Computed values

compound  system  functional  remark  result
gas-phase protolysis Mo(CH2CHCH2)Cp(CO)2 + HCOOH → Mo(CH2CHCH2)(HCOO)(CO)2 + CpH  -  ωB97X-D3(BJ)  -  reaction entropy at 298 K and 1 bar 20.9 J/(mol K); zero-point contribution to the reaction enthalpy -5.6 kJ/mol
the aqueous cleavage of the Si-N bond of Si(OH)3-NH2 (a cluster model of silicon nitride) by F⁻  no further explicit waters, etchant at 1 mol/L, associative path  DLPNO-CCSD(T)/CBS//B3LYP-D4 plus ωB97M-V/SMD solvation  this method missed its lab check; with so few waters the separated reactants lie too high, so the etchant seems too reactive; ωB97M-V's Si-N barriers are far below those from measured etch rates  Gibbs energy barrier at 25 °C (largest rise from the reactants or any minimum reached first) 56.9 kJ/mol; log10 of the Eyring rate per bond in s⁻¹ (25 °C, 1 mol/L of etchant) 2.8
amorphous SiO2 with 4.1 OH per nm²  reaction C2H2N3* + H2O → triazole + OH* at a full inhibitor layer of 1,2,4-triazole (bound by triazole + OH* → C2H2N3* + H2O; 3.4 per nm²), 1.45 nm² cell, gas at 10 Pa  transition-state theory on optB88-vdW//r2SCAN+rVV10  r2SCAN+rVV10 missed its lab check on layers' densities and losses; one patch of a glass that a learned potential made; the loss may only thin the layer; the slab has a lower form  log10 of the net rate per site in s⁻¹, ignoring competing reactions (150 °C) 4.3; log10 of the net rate per site in s⁻¹, ignoring competing reactions (250 °C) 3.7; log10 of the net rate per site in s⁻¹, ignoring competing reactions (350 °C) 3.2; log10 of the net rate per site in s⁻¹, ignoring competing reactions (450 °C) 2.9
gas-phase reaction CdCl2 → CdCl + Cl  -  a collision-limit estimate on ωB97M(2)//PBE0-D3(BJ)  not checked against measurements  log10 of an upper bound on the high-pressure rate constant in s⁻¹ (200 °C) -24.7; log10 of an upper bound on the high-pressure rate constant in s⁻¹ (300 °C) -17.4; log10 of an upper bound on the high-pressure rate constant in s⁻¹ (400 °C) -12.3